formula; space group; system; theory; result
triclinic CaLa7Ta7SeO32; P1, No. 1; (100) surface; r2SCAN; surface energy 0.81 J/m2
tetragonal Zn3CoSe4; I-42m, No. 121; (102) surface; r2SCAN; ionization energy 5.88 eV